Compound	System	Theory	Remark	Adsorption energy of the reactant in the initial state, negative when bound [eV]	ΔE_rxn (separated reactants → product, most favourable site found) [eV]
a-SiO₂ carrying 1.4 free OH nm⁻²	ligand transfer O* + TaF5 → O-TaF4* + F*, which hands F to a top Si atom (originally bonded to 4 O), 1.45 nm² cell	HSE06-D3(BJ)//r2SCAN+rVV10	not checked against measurements; one patch of a glass that a learned potential made; the site is in a strained three-membered ring; the surface is metastable, as it has a lower form	-1.30	-2.45